Simulation summary

We ran HSE12s on neutral indium on the selenium site (next to 2 Cr and 2 In) in orthorhombic CrIn2Se4 [Imma] (28-atom cell) and found that its total magnetic moment per cell is 14.68 μ_B and its max. atomic spin moment ms is 3.621 μ_B.
We ran r2SCAN+rVV10 on rhenium at the cadmium position in ilmenite cadmium metastannate (1 in 8) (remark: doubtful: the moment doesn't fit the electron count, so bands are partly filled on this k-mesh) and found that its total magnetic moment per cell is 2.715 μ_B and its max. atomic spin moment ms is 1.661 μ_B.
When a substitutional tungsten dopant in hexagonal diamond elemental silicon [P6_3/mmc] (1 in 36) is calculated with DFT (r2SCAN), the total magnetic moment per cell is 2 μ_B and the max. atomic spin moment ms is 1.303 μ_B.
When cadmium at the scandium position (site 2 of 4) in rhombohedral Sr3Sc4O9 [R3] (1 in 8) is calculated with DFT (r2SCAN), the total magnetic moment per cell is 1 μ_B and the max. atomic spin moment ms is 0.170 μ_B.
When tantalum at the vanadium position in 1T-vanadium(IV) sulfide (1 in 9) is calculated with HISS, the total magnetic moment per cell is 9.004 μ_B and the max. atomic spin moment ms is 1.380 μ_B.
We ran DFT (PBEsol) on zirconium at the cadmium position in cubic cadmium monosulfide [F-43m] (1 in 16) (remark: doubtful: the moment doesn't fit the electron count, so bands are partly filled on this k-mesh) and found that its total magnetic moment per cell is 1.037 μ_B and its max. atomic spin moment ms is 0.485 μ_B.
When As substituting for Te in Mg2Cd2S3Te [R3m] (1 in 4) is calculated with SOGGA (remark: doubtful: the moment doesn't fit the electron count, so bands are partly filled on this k-mesh), the total magnetic moment per cell is 0.558 μ_B and the max. atomic spin moment ms is 0.147 μ_B.
When Cr substituting for Si (site 3 of 3) in 6H-SiC [P63mc] (1 in 24) is calculated with r2SCAN+rVV10, the total magnetic moment per cell is 2 μ_B and the max. atomic spin moment ms is 1.823 μ_B.
We ran OFR2 on gallium at the germanium position (site 2 of 2) in rhombohedral Ge2ZrTiO6 [R3m] (1 in 6) and found that its total magnetic moment per cell is 1 μ_B and its max. atomic spin moment ms is 0.403 μ_B.
We ran DFT (PBEsol) on a neutral cadmium monovacancy in orthorhombic CdZn3Se2Te2 [Amm2] (32-atom cell) (remark: doubtful) and found that its total magnetic moment per cell is 0.147 μ_B and its max. atomic spin moment ms is 0.031 μ_B.
When sulfur at the nitrogen position (next to 4 Sc) in rhombohedral ordered Sc0.5Al0.5N [R3m] (1 in 16) is calculated with DFT-LDA, the total magnetic moment per cell is 1 μ_B and the max. atomic spin moment ms is 0.215 μ_B.
When phosphorus at the oxygen position in rhombohedral RaB2SnO6 [R-3] (1 in 18) is calculated with r2SCAN+D3(BJ), the total magnetic moment per cell is 1 μ_B and the max. atomic spin moment ms is 0.317 μ_B.